Calculated properties

With r2SCAN on r2SCAN+rVV10 geometries, we obtain for a surface Hf atom (bonded to 5 O, and to F of the adsorbate; 1.2 Å below the adsorbate-free surface's top heavy atom) beside reacted MoF6 (split into F5MoO (with O from the slab, on Hf) and F (on Hf)) on hydroxylated monoclinic HfO<sub>2</sub> (001) facet with 7.6 μ-OH groups per nm² (adsorbed at a surface density of 0.95 × 10¹⁴ per cm²) (remark: other products may be lower) a ground-state q<sub>Bader</sub>(Hf) of 2.66 e and a final-state partial charge on Hf from Bader analysis, including the charge of the core hole of 2.81 e.
Calculations on the Ga-Ti pair (Ga<sub>Hf</sub>–Ti<sub>Hf</sub>) in HZO (HfZrO<sub>4</sub>) (Pc) (ferroelectric orthorhombic phase with alternating (001) planes of Hf and Zr, q = -1) with r²SCAN yield a QTAIM charge of a single Hf atom 5.5 Å away from the defect centre of 2.66 e and a QTAIM charge of a single O atom 6.4 Å away from the defect centre of -1.34 e.